DFT results

When Be₃HgTe₄ (P4̄3m, No. 215) is calculated with GFN1-xTB (tight binding), the bulk modulus is 77 GPa.
When Ge2SeTe (Cm) (+3% biaxial strain in the (001) plane) is calculated with EV93, the calculated band gap is 0.40 eV.
We ran MACE-MPA-0 (machine-learned potential) on Ca₂Ni₆SiC (R3̄m, No. 166) and found that its shear modulus (Hill average) is 46.47 GPa, its Young's modulus (Hill average) is 122.8 GPa, its elastic constant C11 is 174.8 GPa, its elastic constant C12 is 79.13 GPa, its elastic constant C13 is 91.07 GPa and its elastic constant C33 is 156.7 GPa.
We ran PBEsol+SOC on Cu₃Ag (I4/mmm, No. 139) and found that its volume is 12.7 Å³/atom.
When Au₃Ga (Immm, No. 71) is calculated with DFT-LDA (remark: doubtful: it includes the strain energy of another functional's geometry), the energy of formation is -0.10 eV/atom.
We ran GGA-PBEsol on Ti₄N₃ (I4/mmm, No. 139) and found that its reflectance at 589 nm is 55.89 %, its refractive index at 589 nm is 2.751, its extinction coefficient at 589 nm is 3.298, its refractive index at 193 nm is 2.021 and its extinction coefficient at 193 nm is 1.809.
When BaNiGe2 (R-3m) is calculated with r²SCAN, the density of states within about 0.2 eV of the Fermi level is 0.395 states/eV per atom and the mean Fermi velocity is 5.546 10⁵ m/s.
We ran PET-MAD-S 1.6 (machine-learned potential) on Rb2PbHfSe4 (P1) and found that its transverse speed of sound in a polycrystal is 1.906 km/s and its elastic Debye temperature is 202.0 K.
When palladium diphosphide (Pa3̄, No. 205) is calculated with PET-OMat-S (machine-learned potential), the energy of formation is -0.42 eV/atom.
When Al₆Te₂Se₃S (P3m1, No. 156) (biaxial ε_∥ = +2%, (0001) plane) is calculated with HSE06+D3, the strain normal to the (0001) plane is -1.058 %.
When Hf2FeN (P63/mmc) is calculated with HSE, the density of states within about 0.2 eV of the Fermi level is 0.352 states/eV per atom, the spin polarisation near the Fermi level is 39.35 % and the largest spin moment on one atom is 2.621 μB.
When ErNiO₂ (R3̄m, No. 166) is calculated with GGA-PBEsol (remark: not the ground state), the net moment is 0.50 μB/atom.
We ran mTASK on CdHgS₂ (Pna2₁, No. 33) (biaxial ε_∥ = +0.75%, (001) plane) and found that its calculated smallest direct gap is 1.642 eV.
When U2W (I4/mmm) is calculated with optPBE-vdW, the density of states within about 0.2 eV of the Fermi level is 2.438 states/eV per atom and the mean Fermi velocity is 2.053 10⁵ m/s.
We ran GGA-PBEsol on Hf₂ZrSiO₈ (Cmm2, No. 35) (at the lattice parameters of Hf₂TiSiO₈) and found that its mean electron mass is 0.76 m_e.
When SrMnNiAs₂ (I4̄m2, No. 119) is calculated with MACE-MPA-0 (machine-learned potential) (remark: doubtful: it relaxed to a cell whose proportions differ from the given one's by over 8%; without LO-TO splitting), the top optical phonon is 224 cm-1.
We ran HSE on ScBiO₃ (Cc, No. 9) and found that its calculated smallest direct gap is 3.975 eV.
We ran r²SCAN on MgCd3Po4 (P-43m) and found that its energy of formation is -0.46 eV/atom.
When HfCrNi₆ (Pmm2, No. 25) is calculated with PET-OMat-S (machine-learned potential), the bulk modulus is 182 GPa.
When Mg₄Ag₄Bi₃Sb (I4mm, No. 107) is calculated with r²SCAN, the density of states within about 0.4 eV of the Fermi level is 0.169 states/eV per atom, the shear modulus (Hill average) is 13.97 GPa, the Young's modulus (Hill average) is 38.65 GPa, the elastic constant C11 is 62.43 GPa, the elastic constant C12 is 50.24 GPa and the elastic constant C13 is 49.51 GPa.
We ran TM on PbGe₅ (P2₁/m, No. 11) and found that its density of states within about 0.4 eV of the Fermi level is 0.102 states/eV per atom.
When CrPt₂Al (P4/mmm, No. 123) is calculated with AM05, the net moment is 0.00 μB/atom.
When a sheet of MgCl2 is calculated with GGA-PBEsol, the hole mass (harmonic mean over directions) is 0.928 m_e.
When ScTiTaO6 (P-31c) is calculated with r²SCAN, the energy of formation is -3.41 eV/atom.